Computed values

Compound & Symmetry & System & Method & Result & experimental value \\
\hline
Gd3BiO3 & C2/m, No. 12 & - & r²SCAN & calculated density 8.81 g/cm3; decomposition energy ΔE_d (compound minus competing phases) 8 meV/atom; cohesive energy per atom 6.23 eV per atom & - \\
kesterite Cu2BeSnS4 & - & - & r²SCAN & calculated density 4.33 g/cm3; decomposition energy ΔE_d (compound minus competing phases) 16 meV/atom; cohesive energy per atom 3.94 eV per atom & - \\
MgMn2Ni9 & P4/mmm, No. 123 & - & r²SCAN & calculated density 8.09 g/cm3; decomposition energy ΔE_d (compound minus competing phases) 38 meV/atom; cohesive energy per atom 4.31 eV per atom; electronic density of states at the Fermi level N(E_F) 0.54 per eV per atom & - \\
Mg3Zr5 & Pmm2, No. 25 & - & r²SCAN & calculated density 4.78 g/cm3; decomposition energy ΔE_d (compound minus competing phases) 54 meV/atom; cohesive energy per atom 4.16 eV per atom; electronic density of states at the Fermi level N(E_F) 0.77 per eV per atom & - \\
Cu8Be15PdGa8Te32 & P-4 & - & HSEsol & calculated density 5.71 g/cm3; decomposition energy ΔE_d (compound minus competing phases) 34 meV/atom & - \\
ZrVSi & P4/nmm, No. 129 & - & r²SCAN & calculated density 5.78 g/cm3; decomposition energy ΔE_d (compound minus competing phases) -68 meV/atom; cohesive energy per atom 5.82 eV per atom; electronic density of states at the Fermi level N(E_F) 0.43 per eV per atom & - \\
Ba3BiO & Pm-3m, No. 221 & - & r²SCAN & calculated density 6.54 g/cm3; decomposition energy ΔE_d (compound minus competing phases) 52 meV/atom; cohesive energy per atom 3.95 eV per atom; electronic density of states at the Fermi level N(E_F) 0.55 per eV per atom & - \\
Ta4N5 & I4/m, No. 87 & - & r²SCAN & calculated density 13.12 g/cm3; cohesive energy per atom 7.43 eV per atom; electronic density of states at the Fermi level N(E_F) 0.16 per eV per atom & - \\
Cr2B & Fddd & - & r²SCAN & calculated density 6.74 g/cm3; decomposition energy ΔE_d (compound minus competing phases) 58 meV/atom; cohesive energy per atom 4.61 eV per atom; electronic density of states at the Fermi level N(E_F) 0.45 per eV per atom & density 6.58 g/cm³ (orthorhombic) \\
RbTmBr4 & C2/c, No. 15 & - & r2SCAN+rVV10 & calculated density 4.40 g/cm3 & - \\
fluorite-type SrF2 & - & no spin & r²SCAN & calculated density 4.30 g/cm3; cohesive energy per atom 5.42 eV per atom & SrF2 (Fm-3m): cohesive energy 1534 kJ/mol, or 5.3 eV per atom (atomization energy of the solid, per formula unit); SrF2 (fluorite, Fm-3m): density 4.24 g/cm³ \\
Y15AuSi16 & Cmm2 & - & r²SCAN & calculated density 4.77 g/cm3; decomposition energy ΔE_d (compound minus competing phases) 69 meV/atom; cohesive energy per atom 5.20 eV per atom; electronic density of states at the Fermi level N(E_F) 0.56 per eV per atom & - \\